Simulation summary

the 2H-aluminium phosphide(112̄0) surface (film 3.9 angstroms in thickness) was studied in AM05, where its computed min. direct gap equals 2.349 eV. Experiment gives bulk AlP (cubic, F-43m) a smallest direct gap of 3.6 eV (4.2 K, at Γ point). Within PBE, Ge₄SnSiN₈ in R3m, no. 160 is found to have a stiffness matrix element C33 of 457.2 GPa, a stiffness matrix element C44 of 140.5 GPa, a highest Γ-point phonon frequency of the simulation cell of 800.4 cm^-1 and a mixing enthalpy with respect to R3m Ge₂SiN₄ and R3m Ge₂SnN₄ of 54.83 meV/atom. Ge₄S₂SeTe in Pm, no. 6 was studied in rev-vdW-DF2, where its mean layer spacing equals 5.535 angstrom. Within PBEsol, neutral H at an interstitial site (Hᵢ) in TaHfC₂ in R3̄m, no. 166 (relative to the pure elements, supercell of 28 atoms) is found to have a ΔE_f of 1.44 eV.